Compound  Theory  Remark  Minimum energy thermochemically required for the reaction at 0 K [eV]
polar dissociation of an isolated AlHCl2 molecule to AlHCl⁺ and Cl⁻ by electron impact  PBE0-D3(BJ)//ωB97X-D3(BJ)  not checked against measurements  8.94
gas-phase dissociative ionization e⁻ + YCl2(NHMe) → YCl2⁺ + NHMe + 2 e⁻  ωB97M-V//ωB97X-D3(BJ)  not checked against measurements  10.60
electron-induced loss of a singly charged oxygen cation from gas-phase HfOF leaving neutral HfF and 2 free electrons  ωB97M-V//ωB97X-D3(BJ)  not checked against measurements  20.83
polar dissociation of an isolated YH2 molecule to YH⁺ and H⁻ by electron impact  B2GP-PLYP-D3(BJ)//ωB97X-D3(BJ)  not checked against measurements  8.28